Simulation summary

rev-vdW-DF2 run on sublimation Sn2(OiPr)2Cl2(s) → Sn2(OiPr)2Cl2(g), crystalline molecular solid, P21/c symmetry, primitive-cell Z = 2 (remark: this method missed its lab check on differences between like compounds; probably too high, as the crystal has no thermal expansion or disorder) finished: ΔS_sub(298 K, 1 bar) = 254 J/(mol K)